DFT results

Task: estimate the r²SCAN result for ScAsO₃ (space group R3m, rhombohedral) (remark: signs depend on the cell's orientation).
Answer: electro-optical coefficient r33 -6.08 pm/V, electro-optical coefficient r22 -5.12 pm/V, electro-optical coefficient r13 0.86 pm/V and electro-optical coefficient r51 0.79 pm/V

Q: What does r2SCAN and r2SCAN+rVV10 give for Ba₅OS₄ (space group I4, tetragonal) (remark: signs depend on the cell's orientation)?
A: The electro-optical coefficient r51 is 3.73 pm/V, the electro-optical coefficient r33 is -1.99 pm/V, the electro-optical coefficient r13 is 0.84 pm/V and the electro-optical coefficient r41 is -0.11 pm/V.

Task: estimate the r²SCAN result for Bi2OS2 (space group Cmc21) (remark: signs depend on the cell's orientation).
Answer: electro-optical coefficient r33 -10.2 pm/V, electro-optical coefficient r42 8.25 pm/V, electro-optical coefficient r23 6.56 pm/V, electro-optical coefficient r51 5.88 pm/V and electro-optical coefficient r13 0.83 pm/V

Task: estimate the r²SCAN result for ZnInPS (space group R3m, rhombohedral) (remark: signs depend on the cell's orientation).
Answer: electro-optical coefficient r33 -3.15 pm/V, electro-optical coefficient r22 1.58 pm/V, electro-optical coefficient r51 1.01 pm/V and electro-optical coefficient r13 0.73 pm/V

Q: What does r²SCAN give for BaZn₂(BO₃)₂ (space group P2₁2₁2₁, orthorhombic) (remark: signs depend on the cell's orientation)?
A: The electro-optical coefficient r41 is 1.74 pm/V, the electro-optical coefficient r63 is 0.19 pm/V and the electro-optical coefficient r52 is -0.05 pm/V.

Q: What does r²SCAN give for CuGaSeS (space group Cc, monoclinic) (remark: signs depend on the cell's orientation)?
A: The electro-optical coefficient r51 is 2.72 pm/V, the electro-optical coefficient r13 is 2.57 pm/V, the electro-optical coefficient r42 is -2.54 pm/V, the electro-optical coefficient r23 is -2.44 pm/V, the electro-optical coefficient r53 is 0.95 pm/V and the electro-optical coefficient r31 is 0.62 pm/V.

Q: What does r²SCAN give for Cu2CdSiSe3S (space group Cm) (remark: signs depend on the cell's orientation)?
A: The electro-optical coefficient r42 is -2.75 pm/V, the electro-optical coefficient r23 is -2.31 pm/V, the electro-optical coefficient r51 is 1.74 pm/V, the electro-optical coefficient r13 is 1.38 pm/V, the electro-optical coefficient r33 is -0.56 pm/V and the electro-optical coefficient r31 is 0.17 pm/V.

Q: What does r2SCAN and r2SCAN+rVV10 give for wurtzite ZnTe (space group P6₃mc, hexagonal) (remark: signs depend on the cell's orientation)?
A: The electro-optical coefficient r33 is -4.16 pm/V, the electro-optical coefficient r13 is 1.77 pm/V and the electro-optical coefficient r51 is 1.63 pm/V.

Task: estimate the r2SCAN and r2SCAN+rVV10 result for C₂₄H₂₀BCs (space group I4̄2m, tetragonal) (remark: signs depend on the cell's orientation).
Answer: electro-optical coefficient r41 -0.59 pm/V and electro-optical coefficient r63 -0.56 pm/V

Task: estimate the r²SCAN result for BiGaO₃ (space group Cm, monoclinic) (remark: signs depend on the cell's orientation).
Answer: electro-optical coefficient r51 -1.84 pm/V, electro-optical coefficient r13 1.10 pm/V, electro-optical coefficient r23 -0.49 pm/V and electro-optical coefficient r53 -0.32 pm/V

Q: What does r²SCAN give for YNbPt₂Sn₂ (space group Pmn2₁, orthorhombic) (remark: signs depend on the cell's orientation)?
A: The electro-optical coefficient r51 is 0.40 pm/V, the electro-optical coefficient r33 is 0.28 pm/V, the electro-optical coefficient r13 is 0.25 pm/V, the electro-optical coefficient r23 is 0.04 pm/V and the electro-optical coefficient r42 is 0.00 pm/V.

Task: estimate the r²SCAN result for AgMgInF6 (space group P42nm) (remark: signs depend on the cell's orientation).
Answer: electro-optical coefficient r51 0.26 pm/V, electro-optical coefficient r33 -0.24 pm/V and electro-optical coefficient r13 0.23 pm/V

Q: What does r²SCAN give for CuAlSiSe₄ (space group I4̄, tetragonal) (remark: signs depend on the cell's orientation)?
A: The electro-optical coefficient r41 is 2.45 pm/V, the electro-optical coefficient r63 is 1.98 pm/V, the electro-optical coefficient r51 is -1.50 pm/V and the electro-optical coefficient r13 is -1.45 pm/V.

Task: estimate the r²SCAN result for GaSnIrS₂ (space group Cm, monoclinic) (remark: signs depend on the cell's orientation).
Answer: electro-optical coefficient r11 -4.26 pm/V, electro-optical coefficient r21 -2.14 pm/V, electro-optical coefficient r62 -2.02 pm/V, electro-optical coefficient r23 1.78 pm/V, electro-optical coefficient r31 -1.59 pm/V and electro-optical coefficient r53 -1.59 pm/V

Task: estimate the r²SCAN result for MgHgS₂ (space group P4̄m2, tetragonal) (remark: signs depend on the cell's orientation).
Answer: electro-optical coefficient r51 8.47 pm/V and electro-optical coefficient r13 4.35 pm/V

Q: What does r²SCAN give for Y3ScO6 (space group Cmc21) (remark: signs depend on the cell's orientation)?
A: The electro-optical coefficient r33 is 4.45 pm/V, the electro-optical coefficient r13 is -2.85 pm/V, the electro-optical coefficient r51 is -1.30 pm/V, the electro-optical coefficient r42 is -0.91 pm/V and the electro-optical coefficient r23 is -0.89 pm/V.

Task: estimate the r²SCAN result for B₂AsP (space group I4̄2d, tetragonal) (remark: signs depend on the cell's orientation).
Answer: electro-optical coefficient r63 -0.44 pm/V and electro-optical coefficient r41 -0.43 pm/V

Task: estimate the r²SCAN result for SrCaMgSi₂O₇ (space group P2₁, monoclinic) (remark: signs depend on the cell's orientation).
Answer: electro-optical coefficient r22 -1.00 pm/V, electro-optical coefficient r43 -0.49 pm/V, electro-optical coefficient r32 -0.43 pm/V, electro-optical coefficient r12 -0.33 pm/V, electro-optical coefficient r63 0.25 pm/V and electro-optical coefficient r41 0.05 pm/V

Task: estimate the r²SCAN result for CaTiTeO₆ (space group P312, trigonal) (remark: signs depend on the cell's orientation).
Answer: electro-optical coefficient r22 -4.03 pm/V and electro-optical coefficient r41 0.83 pm/V

Q: What does r²SCAN give for YP3O9 (space group Cc) (remark: signs depend on the cell's orientation)?
A: The electro-optical coefficient r42 is -0.90 pm/V, the electro-optical coefficient r23 is -0.82 pm/V, the electro-optical coefficient r11 is -0.45 pm/V, the electro-optical coefficient r33 is 0.40 pm/V, the electro-optical coefficient r13 is 0.34 pm/V and the electro-optical coefficient r21 is -0.21 pm/V.

Q: What does r²SCAN give for Ca2WO5 (space group C2) (remark: signs depend on the cell's orientation)?
A: The electro-optical coefficient r22 is 2.23 pm/V, the electro-optical coefficient r61 is 2.07 pm/V, the electro-optical coefficient r32 is 1.24 pm/V, the electro-optical coefficient r43 is 1.00 pm/V, the electro-optical coefficient r12 is 0.59 pm/V and the electro-optical coefficient r52 is -0.24 pm/V.

Q: What does r²SCAN give for Ba₃SrMo₄O₁₆ (space group P1, triclinic) (remark: signs depend on the cell's orientation)?
A: The electro-optical coefficient r21 is 0.05 pm/V, the electro-optical coefficient r41 is -0.05 pm/V, the electro-optical coefficient r53 is -0.04 pm/V, the electro-optical coefficient r62 is 0.04 pm/V, the electro-optical coefficient r11 is 0.01 pm/V and the electro-optical coefficient r52 is 0.01 pm/V.

Task: estimate the r2SCAN and r2SCAN+rVV10 result for ZrP2Se6 (space group R3) (remark: signs depend on the cell's orientation).
Answer: electro-optical coefficient r22 -2.43 pm/V, electro-optical coefficient r33 -0.36 pm/V, electro-optical coefficient r41 0.35 pm/V, electro-optical coefficient r11 -0.19 pm/V, electro-optical coefficient r51 0.11 pm/V and electro-optical coefficient r13 0.10 pm/V

Task: estimate the r2SCAN and r2SCAN+rVV10 result for Sr2MgSbAs (space group Cmc21) (remark: signs depend on the cell's orientation).
Answer: electro-optical coefficient r33 -1.64 pm/V, electro-optical coefficient r42 0.75 pm/V, electro-optical coefficient r23 0.71 pm/V, electro-optical coefficient r51 -0.27 pm/V and electro-optical coefficient r13 -0.05 pm/V

Task: estimate the r²SCAN result for Cu₂MgSiTeSe₃ (space group Cm, monoclinic) (remark: signs depend on the cell's orientation).
Answer: electro-optical coefficient r51 -2.84 pm/V, electro-optical coefficient r13 -2.43 pm/V, electro-optical coefficient r42 1.46 pm/V, electro-optical coefficient r23 1.27 pm/V, electro-optical coefficient r53 -1.12 pm/V and electro-optical coefficient r31 -0.95 pm/V

Task: estimate the r²SCAN result for Na₁₀Be₄Si₄O₁₇ (space group P4̄3m, cubic) (remark: signs depend on the cell's orientation).
Answer: electro-optical coefficient r41 0.39 pm/V

Task: estimate the r²SCAN result for ZnGa₂SeS₃ (space group P1, triclinic) (remark: signs depend on the cell's orientation).
Answer: electro-optical coefficient r51 -0.31 pm/V, electro-optical coefficient r23 0.22 pm/V, electro-optical coefficient r13 -0.20 pm/V, electro-optical coefficient r42 0.15 pm/V, electro-optical coefficient r22 0.13 pm/V and electro-optical coefficient r61 0.10 pm/V

Task: estimate the r²SCAN result for BiAl(BO₃)₂ (space group C2, monoclinic) (remark: signs depend on the cell's orientation).
Answer: electro-optical coefficient r52 1.49 pm/V and electro-optical coefficient r32 -1.27 pm/V

Task: estimate the r²SCAN result for HgGa₄P₄Se (space group R3m, rhombohedral) (remark: signs depend on the cell's orientation).
Answer: electro-optical coefficient r22 4.30 pm/V, electro-optical coefficient r51 3.15 pm/V, electro-optical coefficient r33 -2.70 pm/V and electro-optical coefficient r13 1.41 pm/V

Task: estimate the r²SCAN result for HfZrON₂ (space group I4mm, tetragonal) (remark: signs depend on the cell's orientation).
Answer: electro-optical coefficient r51 -1.29 pm/V, electro-optical coefficient r33 0.69 pm/V and electro-optical coefficient r13 -0.44 pm/V

Q: What does r²SCAN give for Nb₂RuPdSn₂ (space group I4̄2d, tetragonal) (remark: signs depend on the cell's orientation)?
A: The electro-optical coefficient r63 is 2.61 pm/V and the electro-optical coefficient r41 is 2.42 pm/V.

Task: estimate the r²SCAN result for CdGaAsS (space group R3m, rhombohedral) (remark: signs depend on the cell's orientation).
Answer: electro-optical coefficient r33 3.04 pm/V, electro-optical coefficient r22 -1.58 pm/V, electro-optical coefficient r51 -1.44 pm/V and electro-optical coefficient r13 -1.24 pm/V